When CuSr2O2Cl [R-3m, No. 166] is calculated with the Bethe-Salpeter equation (on r²SCAN's bands), the BSE binding energy of the lowest singlet exciton is 1.345 eV, the splitting between the lowest singlet and the lowest bright exciton is 65 meV, the energy spacing from the lowest singlet exciton (S1) to the first nondark one is 65 meV, the total oscillator strength of the lowest bright exciton is 0.13 per nm³, the oscillator strength of the first bright exciton along its strongest polarization direction is 0.2 per nm³ and the singlet–triplet exchange splitting of the lowest exciton is 325.6 meV.

When Zr2SbN [P63/mmc] is calculated with DFT (r2SCAN), the formation energy is -1.2 eV atom⁻¹.

We ran r²SCAN+rVV10 on the ZnHgSiSe4(121) surface [I-4, No. 82] and found that its surface energy σ is 0.5 J m⁻².

When MoSnO4 [C2/c, No. 15] is calculated with r²SCAN+U, the formation energy is -1.8 eV atom⁻¹.

We ran DFT (r2SCAN) on CuNd3BaTe4 [R3m, No. 160] and found that its shear modulus is 23 GPa and its elastic modulus is 60 GPa.

When Be2OsFe2Si3 [P4/mmm, No. 123] is calculated with DFT (r2SCAN), the crystal density is 8.02 g/cm3, the E_hull (compound itself excluded from the hull) is 92 meV per atom, the cohesive energy is 5.15 eV atom⁻¹ and the electronic DOS g(EF) is 0.02 per eV per atom.

We ran Boltzmann equation in r²SCAN, with Mg's mass set to 112 on MgGe3O6 [P312, No. 149] (temperature: 300, mass of: Mg, mass: 112.0) and found that its r2SCAN Boltzmann-transport lattice thermal conductivity κ_lat at 300 K, averaged over x, y and z, with the mass of one element artificially changed is 24.32 W/(m·K), its largest principal value of the r2SCAN BTE lattice thermal conductivity tensor at 300 K with the mass of one element artificially altered is 27.62 W/(m·K), its lowest directional κL at 300 K (r2SCAN, phonon BTE, mass of one element altered) is 17.70 W/(m·K), its κ_lat anisotropy ratio (max/min) at 300 K from the r2SCAN phonon BTE with mass substitution on a single element is 1.56, its r2SCAN BTE isotope-pure κph at T = 300 K, averaged over directions, with one element assigned a different mass is 25.41 W/(m·K) and its average phonon linewidth-to-frequency ratio at 300 K from the r2SCAN Boltzmann transport equation with the mass of one element modified is 1.02 %.

We ran a model fitted to full electron-phonon transport (PBEsol, on bands fitted to HSE06's, with spin-orbit coupling) on AlAuTi [F-43m, No. 216] (carriers: holes) and found that its peak directionally averaged thermoelectric power factor for holes, predicted by a model fit to full matrix elements is 29 μW/(cm K²).